Calculations on an Al atom (in AlCl; bonded to Cl, and to 3 O of the surface) of the adsorbed product of the step O-H* + O-AlMeCl* → (O)2AlCl* + CH4 (earlier: AlMe2Cl monomer binds at O-H and loses Me as CH4) on hydroxylated α-Al2O3(0001), with 15.3 bridging OH per nm² (coverage 0.73 per nm²) with r2SCAN ΔSCF on r2SCAN+rVV10 geometries (remark: not checked against measurements; the product may have lower forms) yield an Al 2p3/2 binding energy shift relative to Al bonded to 2 C and Cl in gas-phase AlMe2Cl of -2.41 eV, an initial-state part of the Al 2p3/2 shift (relative to Al bonded to 2 C and Cl in gaseous AlMe2Cl) of -1.54 eV and a final-state (screening) part of the Al 2p3/2 shift (relative to Al bonded to 2 C and Cl in gaseous AlMe2Cl) of -0.87 eV.
Calculations on a surface Al atom (bonded to 6 Ru and 2 Al, and to O of the adsorbate; level with the adsorbate-free surface's top heavy atom; one of 2 alike) beside reacted H2O2 (split into 2 × OH (on Al and Ru)) on bare (110) face of RuAl (θ = 1.00 nm⁻²) with RPBE ΔSCF on r2SCAN+rVV10 geometries (remark: its lab check passed, but had no case like this; other products may be lower) yield a XPS chemical shift of Al 2p3/2 from the substrate component of 0.67 eV.
Calculations on a surface Al atom (bonded to 6 Ni and 2 Al, and to N of the adsorbate; 0.2 Å above the adsorbate-free surface's top heavy atom) beside intact adsorbed tBuNH2 on bare (110) face of NiAl (θ = 1.08 nm⁻²) with r2SCAN ΔSCF on r2SCAN+rVV10 geometries (remark: its lab check passed, but had no case like this) yield a XPS chemical shift of Al 2p3/2 from the substrate component of 0.37 eV, an initial-state contribution to the Al 2p3/2 core-level shift relative to the substrate peak of 0.48 eV and an Al 2p3/2 final-state shift vs. the substrate line of -0.11 eV.
With HSE06 ΔSCF on r2SCAN+rVV10 geometries, we obtain for an Al atom (bonded to 3 C, and to N of the surface) of intact adsorbed AlMe3 on AlN(0001) with 75% NH2 and 25% NH3 on the top-layer Al sites (θ = 1.00 nm⁻²) (remark: its lab check passed, but had no case like this; the slab has an unscreened polarization field; the slab's own field lowers the top's lines by roughly 0.55 eV against the substrate's) a XPS chemical shift of Al 2p3/2 from the substrate component of -1.14 eV.